Computed values

Within r2SCAN+U, hexagonal KMn(CO3)F (P-6c2, No. 188) is found to have a net moment per magnetic atom from an unconstrained noncollinear calculation of 0.00 Bohr magnetons.
orthorhombic TlMnRhSe3 (Cmcm, No. 63) was studied in r2SCAN, where its net moment per magnetic atom from an unconstrained noncollinear calculation equals 0.00 Bohr magnetons.
double perovskite Sr2FeOsO6 was studied in r2SCAN, where its net moment per magnetic atom from an unconstrained noncollinear calculation equals 0.00 Bohr magnetons.
Within r2SCAN+U, Mn5O8 (C2/m) is found to have a net moment per magnetic atom from an unconstrained noncollinear calculation of 0.00 Bohr magnetons.